DFT results

With rev-vdW-DF2, we obtain for SrZn2Ge2(100) surface [P4/nmm] (4.3 Å thick) (remark: doubtful) a near-Fermi-level density of states (DOS, window half-width ≈ 0.2 eV) of 0.556 states/eV per atom. With LDA, we obtain for Rh3Pt [I4/mmm] a near-Fermi-level density of states (DOS, window half-width ≈ 0.2 eV) of 1.497 states/eV per atom and a mean carrier speed at the Fermi energy of 4.194 10⁵ m/s. Calculations on La2Ni4P3 [I-4m2] with LDA yield a near-Fermi-level density of states (DOS, window half-width ≈ 0.2 eV) of 0.303 states/eV per atom. Calculations on PdFeTe2 [P-3m1] with r2SCAN+rVV10 yield a near-Fermi-level density of states (DOS, window half-width ≈ 0.2 eV) of 0.614 states/eV per atom, a mean carrier speed at the Fermi energy of 5.248 10⁵ m/s, a DOS spin polarization near EF of -22.29 % and a maximum site-projected spin moment of 3.071 μ_B.